Simulation summary

## AlCrGeO₆ (#102)
r2SCAN+U results
net spin moment: 0.1 μB/atom

## La₂Mn₃IrSi₄ (#115)
r²SCAN results
volume: 18 A^3/atom

## C₂HO₂Cl₃ (#14)
r2SCAN+rVV10 results
electron effective mass along [100]: 6.1 mₑ
m_e*[010]: 12 mₑ

## orthorhombic perovskite GdRuO₃
r²SCAN results
electron occupation of the 2p subshell per oxygen atom: 4.9
occupied O 2p band center relative to the valence band maximum: -4.76 eV

## ScFe₄Ru (#216)
r²SCAN results
formation energy: -0.1 eV per atom

## TiFe₄Sn (#216)
r²SCAN results
Fe–Fe nearest-neighbor distance: 2.45 Å
shortest Fe–Sn bond length: 2.87 Å
shortest Ti–Fe bond length: 2.87 Å

## Sc₈GeSe₄S₃ (#166)
r²SCAN results
interband imaginary permittivity ε″ at 3 eV: 4.7
interband imaginary permittivity ε″ at 5 eV: 7.9

## Ag₃PuF₈ (#12)
r2SCAN+U results
mean Bader effective charge Q_B of Ag: 1.01 e
mean Bader effective charge Q_B of Pu: 2.78 e
mean Bader effective charge Q_B of F: -0.72 e